First-principles data

Crystal	Symmetry	Functional	Result
HfFe4B4	P42/nmc	r²SCAN	average QTAIM charge of Hf 1.94 e; average QTAIM charge of Fe 0.07 e; average QTAIM charge of B -0.56 e
Ta$_{3}$Nb$_{2}$Mo	P2$_{1}$/m	r²SCAN	average QTAIM charge of Ta 0.13 e; average QTAIM charge of Nb 0.13 e; average QTAIM charge of Mo -0.65 e